Computed values

CrB-type BTa, (001) surface, 4.7 Å thick film | GGA-PBE | work function φ: 3.9 eV; vs observed: BTa (Cmcm): work function = 2.9 eV